At the r²SCAN level, trigonal BaLa₂Co in P3̄m1, trigonal shows a bulk modulus B0 of 21 GPa. According to r2SCAN+rVV10, the 119Sn Mössbauer spectrum of LaAgSn2Te4 in P2/m has a mean IS (vs. CaSnO₃ or SnO₂) of 3.71 mm/s.